First-principles data

Ba2Sr2Nb2O9 (P-3m1) by r²SCANh → theoretical band gap 4.31 eV
W2LaNaO8 (I4/m) by r2SCAN → theoretical band gap 3.80 eV; vs experimental value: W2LaNaO8 (I41/a): optical gap 4.07 eV (powder, UV absorption spectroscopy)
Fe2Zr3Ta2O13 (Cm) by PBE → theoretical band gap 0.11 eV
NiCdF5 (C2/c) by r²SCAN+U → theoretical band gap 1.44 eV